Computed values

PET-OMAD-S (machine-learned potential) run on Zn2LiCu2Au4 (C2/m, #12) finished: volume per atom = 14.4 Å³/atom
PET-OMat-S (machine-learned potential) run on BiMoO4 (Pnc2, #30) finished: volume per atom = 13.7 Å³/atom